compound & space group & system & theory & remark & result \\
\hline
indium nitride & No. 139 & neutral nitrogen monovacancy, biaxially strained by -2.4% in the (001) plane, cell of 32 atoms & DFT (PBEsol) & - & average outward movement of the atoms coordinating the defect site 0.009 Å; maximum atomic displacement in the host lattice 0.053 Å \\
(001)-oriented InPt$_6$Mg$_5$ surface & No. 71 & thickness t = 6.3 Å & DFT-LDA & doubtful: it includes the strain energy of another functional's geometry & surface energy γ 1.9 J m⁻² \\